crystal  symmetry  system  method  remark  result
H-covered Ge(110) surface, apart from the reacting sites  -  reaction SiCl3* + H* → SiCl2* + HCl(g) (elimination from an adsorbed fragment; the group's Cl leaves with the other site's H) at two bonded surface atoms (Ge-SiCl3 and Ge-H), surface cell area 1.36 nm²  transition-state theory on RPBE//r2SCAN+rVV10  not checked against measurements; a state with two lone dangling bonds may have a lower, spin-polarized form  log10 of the rate constant in s⁻¹ at 300 °C -5.5; log10 of the rate constant in s⁻¹ at 400 °C -2.7; log10 of the rate constant in s⁻¹ at 500 °C -0.6
ferroelectric Pca2_1 Hf<sub>0.5</sub>Zr<sub>0.5</sub>O<sub>2</sub>(001) film sandwiched between V(110) electrodes under short-circuit conditions  -  8 cation planes thick, ordered alloy, bcc V strained to fit the film, abrupt single-domain model, polarization counted from cubic fluorite, polarized from bottom to top, with one O moved from the film's outermost layer into the electrode at the top interface, one per 79 Å², neutral cell  r2SCAN+rVV10  not checked against measurements  shortest vacancy–Zr distance after geometry optimization 2.54 angstrom; shortest vacancy–V distance after geometry optimization 1.54 angstrom; shortest vacancy–O distance after geometry optimization 2.32 angstrom; shortest vacancy–Hf distance after geometry optimization 1.93 angstrom; post-relaxation distance between the moved O and the closest V 1.91 angstrom
β-Si3N4  P63/m  Ir on Si's site, charge -1, spin 1, about Cs symmetry, nucleus: N with 2 Si at 1.66 Å and 1 Ir at 2.03 Å, 2.03 Å from the atom with the most spin, mean of 2 alike  r2SCAN on HSE06 geometries  the ground state is unsure; in a test radical the isotropic part was over 25% off the all-electron value  isotropic ¹⁴N hfcc 8.92 MHz; dipolar hyperfine coupling T of ¹⁴N (A∥ = A<sub>iso</sub> + 2T) 2.39 MHz
reaction Ir(C2H4)2(acac)* → Ir(C2H4)(acac)* + C2H4* on Ir(111) precovered with 5.6 CO per nm²  -  1.61 nm² cell, acac: acetylacetonate  RPBE//rev-vdW-DF2  the reactant is unbound in this method, so this means little  reaction barrier measured from the adsorbed reactant 0.60 eV
Zn atom occupying an Ta site in amorphous TaN  -  site-averaged  r2SCAN  not checked against measurements; a learned potential made the glass; only 1 site gave a value; sites were chosen for an easy hop of the host's atom  impurity–vacancy binding energy with a neighboring V_Ta (positive values mean attraction) 0.30 eV
monoclinic zirconia  -  defect pair of an oxygen vacancy and a magnesium-on-zirconium substitution, charge +1, spin 1/2, on the O site with 3 Zr at a mean 2.09 Å, about C1 symmetry, nucleus: O with 3 Zr at 2.05 to 2.20 Å, 2.6 Å from the atom with the most spin  r2SCAN on HSE06 geometries  this charge is never the stable one; in a test radical the isotropic part was over 25% off the all-electron value  isotropic ¹⁷O HFCC -19.9 MHz; anisotropic ¹⁷O hyperfine coupling constant b (A∥ = a + 2b) -14.7 MHz
OH-functionalized amorphous Ta<sub>2</sub>O<sub>5</sub> at 4.7 OH/nm²  -  etch step HBr(g) → Br (held as an anion, near the surface but with no covalent bond to it) + H (on 1 O) (HBr splitting its H-Br bond, starting over Ta and O), 1.27 nm² supercell  r2SCAN+rVV10  one patch of a glass that a learned potential made; the surface is metastable, as it has a lower form; charges from the smooth valence density  Bader charge summed over all atoms from the incoming gas in the adsorbed-product configuration -0.06 e
HZO  #7  defect pair of a tantalum-on-hafnium substitution and a lanthanum-on-zirconium substitution, polar orthorhombic phase, Hf and Zr in alternate (001) planes, charge +1, spin 1/2, about C1 symmetry, nucleus: Ta with 7 O at 1.93 to 2.24 Å, part of the defect, 5.12 Å from the atom with the most spin  PBEsol on HSE06 geometries  a lower, rearranged state exists  spin density integrated over the atom's Voronoi cell 0.000 electrons